DFT results

With r2SCAN shifted to the HSE06 gap, we obtain for Ba3N4U in Fmm2 a theoretical absorption onset relative to the band gap of 0.42 eV, an energy at which direct absorption first reaches 10 per micrometre of 2.74 eV, an optical absorption coefficient for vertical transitions at a wavelength of 589 nm of 0.51 per μm and a limiting efficiency of a 0.5-micrometre-thick solar cell based on the direct absorption spectrum of 17.3 %.

Calculations on RuSe2 in Pnnm with r2SCAN shifted to the HSE06 gap yield a theoretical absorption onset relative to the band gap of 0.61 eV, an energy at which direct absorption first reaches 10 per micrometre of 2.13 eV, an optical absorption coefficient for vertical transitions at a wavelength of 589 nm of 6.7 per μm and a limiting efficiency of a 0.5-micrometre-thick solar cell based on the direct absorption spectrum of 14.3 %.

With r2SCAN shifted to the HSE06 gap, we obtain for F6KNbRb in P-31c a theoretical absorption onset relative to the band gap of 4.40 eV, an energy at which direct absorption first reaches 10 per micrometre of 8.21 eV, an optical absorption coefficient for vertical transitions at a wavelength of 589 nm of 0.00 per μm and a limiting efficiency of a 0.5-micrometre-thick solar cell based on the direct absorption spectrum of 0.4 %.

Calculations on Cs5AgBi2 in R-3m with r2SCAN+rVV10 shifted to the HSE06 gap yield a theoretical absorption onset relative to the band gap of 0.67 eV, an energy at which direct absorption first reaches 10 per micrometre of 1.87 eV, an optical absorption coefficient for vertical transitions at a wavelength of 589 nm of 20 per μm and a limiting efficiency of a 0.5-micrometre-thick solar cell based on the direct absorption spectrum of 15.6 %.

Calculations on Ag2Cu2O3 in I41/amd with r2SCAN shifted to the HSE06 gap yield a theoretical absorption onset relative to the band gap of 0.18 eV, an energy at which direct absorption first reaches 10 per micrometre of 2.65 eV, an optical absorption coefficient for vertical transitions at a wavelength of 589 nm of 0.00 per μm and a limiting efficiency of a 0.5-micrometre-thick solar cell based on the direct absorption spectrum of 13.3 %.

Calculations on Zn2AsAt in I-42d with r2SCAN+rVV10 shifted to the HSE06 gap yield a theoretical absorption onset relative to the band gap of 0.06 eV, an energy at which direct absorption first reaches 10 per micrometre of 2.99 eV, an optical absorption coefficient for vertical transitions at a wavelength of 589 nm of 3.9 per μm and a limiting efficiency of a 0.5-micrometre-thick solar cell based on the direct absorption spectrum of 27.4 %.

With r2SCAN+rVV10 shifted to the HSE06 gap, we obtain for K2Pa2S5 in Cmce a theoretical absorption onset relative to the band gap of 0.03 eV, an energy at which direct absorption first reaches 10 per micrometre of 0.80 eV, an optical absorption coefficient for vertical transitions at a wavelength of 589 nm of 5.2 per μm and a limiting efficiency of a 0.5-micrometre-thick solar cell based on the direct absorption spectrum of 23.9 %.

Calculations on K3PaPu3Se8 in R-3m with r2SCAN+rVV10 shifted to the HSE06 gap yield a theoretical absorption onset relative to the band gap of 0.00 eV, an energy at which direct absorption first reaches 10 per micrometre of 2.08 eV, an optical absorption coefficient for vertical transitions at a wavelength of 589 nm of 13 per μm and a limiting efficiency of a 0.5-micrometre-thick solar cell based on the direct absorption spectrum of 21.0 %.

With r2SCAN+rVV10 shifted to the HSE06 gap, we obtain for C2H8N8O6 in P-1 a theoretical absorption onset relative to the band gap of 0.01 eV, an energy at which direct absorption first reaches 10 per micrometre of 2.81 eV, an optical absorption coefficient for vertical transitions at a wavelength of 589 nm of 0.00 per μm and a limiting efficiency of a 0.5-micrometre-thick solar cell based on the direct absorption spectrum of 9.9 %.

Calculations on Cs3Er2PrTe6 in C2/m with r2SCAN+rVV10 shifted to the HSE06 gap (remark: 4f levels left out) yield a theoretical absorption onset relative to the band gap of 0.84 eV, an energy at which direct absorption first reaches 10 per micrometre of 2.84 eV, an optical absorption coefficient for vertical transitions at a wavelength of 589 nm of 0.00 per μm and a limiting efficiency of a 0.5-micrometre-thick solar cell based on the direct absorption spectrum of 5.7 %.

Calculations on K2Li2S4Zr in C2/m with r2SCAN shifted to the HSE06 gap yield a theoretical absorption onset relative to the band gap of 0.11 eV, an energy at which direct absorption first reaches 10 per micrometre of 3.48 eV, an optical absorption coefficient for vertical transitions at a wavelength of 589 nm of 0.00 per μm and a limiting efficiency of a 0.5-micrometre-thick solar cell based on the direct absorption spectrum of 15.4 %.

Calculations on BrCl3Cu2 in C2/m with r2SCAN+rVV10 shifted to the HSE06 gap yield a theoretical absorption onset relative to the band gap of 0.73 eV, an energy at which direct absorption first reaches 10 per micrometre of 2.64 eV, an optical absorption coefficient for vertical transitions at a wavelength of 589 nm of 0.00 per μm and a limiting efficiency of a 0.5-micrometre-thick solar cell based on the direct absorption spectrum of 8.0 %.

Calculations on BiIrSb in P21/c with r2SCAN shifted to the HSE06 gap yield a theoretical absorption onset relative to the band gap of 0.45 eV, an energy at which direct absorption first reaches 10 per micrometre of 1.02 eV, an optical absorption coefficient for vertical transitions at a wavelength of 589 nm of 45 per μm and a limiting efficiency of a 0.5-micrometre-thick solar cell based on the direct absorption spectrum of 1.8 %.

With r2SCAN+rVV10 shifted to the HSE06 gap, we obtain for Br2I4NbRb2 in C2/m a theoretical absorption onset relative to the band gap of 1.10 eV, an energy at which direct absorption first reaches 10 per micrometre of 2.73 eV, an optical absorption coefficient for vertical transitions at a wavelength of 589 nm of 0.17 per μm and a limiting efficiency of a 0.5-micrometre-thick solar cell based on the direct absorption spectrum of 12.8 %.

Calculations on K2Pb2USe6 in C2/m with r2SCAN+rVV10 shifted to the HSE06 gap yield a theoretical absorption onset relative to the band gap of 0.50 eV, an energy at which direct absorption first reaches 10 per micrometre of 2.35 eV, an optical absorption coefficient for vertical transitions at a wavelength of 589 nm of 0.29 per μm and a limiting efficiency of a 0.5-micrometre-thick solar cell based on the direct absorption spectrum of 14.9 %.

Calculations on BaCuO6Te in P312 with r2SCAN shifted to the HSE06 gap yield a theoretical absorption onset relative to the band gap of 0.12 eV, an energy at which direct absorption first reaches 10 per micrometre of 1.77 eV, an optical absorption coefficient for vertical transitions at a wavelength of 589 nm of 0.030 per μm and a limiting efficiency of a 0.5-micrometre-thick solar cell based on the direct absorption spectrum of 22.0 %.

With r2SCAN shifted to the HSE06 gap, we obtain for FeGe2La6S14 in P3 a theoretical absorption onset relative to the band gap of 0.79 eV, an energy at which direct absorption first reaches 10 per micrometre of 4.06 eV, an optical absorption coefficient for vertical transitions at a wavelength of 589 nm of 0.00 per μm and a limiting efficiency of a 0.5-micrometre-thick solar cell based on the direct absorption spectrum of 2.4 %.

With r2SCAN+rVV10 shifted to the HSE06 gap, we obtain for H4MoNNiSe4 in P1 a theoretical absorption onset relative to the band gap of 0.10 eV, an energy at which direct absorption first reaches 10 per micrometre of 1.45 eV, an optical absorption coefficient for vertical transitions at a wavelength of 589 nm of 17 per μm and a limiting efficiency of a 0.5-micrometre-thick solar cell based on the direct absorption spectrum of 30.1 %.

With r2SCAN shifted to the HSE06 gap, we obtain for Bi4Ni4Ti3 in I-42m a theoretical absorption onset relative to the band gap of 0.54 eV, an energy at which direct absorption first reaches 10 per micrometre of 1.44 eV, an optical absorption coefficient for vertical transitions at a wavelength of 589 nm of 74 per μm and a limiting efficiency of a 0.5-micrometre-thick solar cell based on the direct absorption spectrum of 13.9 %.

With r2SCAN shifted to the HSE06 gap, we obtain for BrN3Pr6S4 in Pnma (remark: 4f levels left out) a theoretical absorption onset relative to the band gap of 0.41 eV, an energy at which direct absorption first reaches 10 per micrometre of 3.46 eV, an optical absorption coefficient for vertical transitions at a wavelength of 589 nm of 0.00 per μm and a limiting efficiency of a 0.5-micrometre-thick solar cell based on the direct absorption spectrum of 10.1 %.

With r2SCAN shifted to the HSE06 gap, we obtain for AgRhS2 in P63/mmc a theoretical absorption onset relative to the band gap of 0.36 eV, an energy at which direct absorption first reaches 10 per micrometre of 2.18 eV and a limiting efficiency of a 0.5-micrometre-thick solar cell based on the direct absorption spectrum of 18.0 %.

Calculations on GdSF in P4/nmm with r2SCAN shifted to the HSE06 gap yield a theoretical absorption onset relative to the band gap of 0.50 eV, an energy at which direct absorption first reaches 10 per micrometre of 3.48 eV, an optical absorption coefficient for vertical transitions at a wavelength of 589 nm of 0.00 per μm and a limiting efficiency of a 0.5-micrometre-thick solar cell based on the direct absorption spectrum of 8.4 %.

With r2SCAN+rVV10 shifted to the HSE06 gap, we obtain for I4O2Rb2U in C2/m a theoretical absorption onset relative to the band gap of 0.05 eV, an energy at which direct absorption first reaches 10 per micrometre of 2.80 eV, an optical absorption coefficient for vertical transitions at a wavelength of 589 nm of 0.00 per μm and a limiting efficiency of a 0.5-micrometre-thick solar cell based on the direct absorption spectrum of 11.9 %.

With r2SCAN+rVV10 shifted to the HSE06 gap, we obtain for HgPdS2 in C2/c a theoretical absorption onset relative to the band gap of 0.60 eV, an energy at which direct absorption first reaches 10 per micrometre of 2.87 eV, an optical absorption coefficient for vertical transitions at a wavelength of 589 nm of 0.00 per μm and a limiting efficiency of a 0.5-micrometre-thick solar cell based on the direct absorption spectrum of 9.1 %.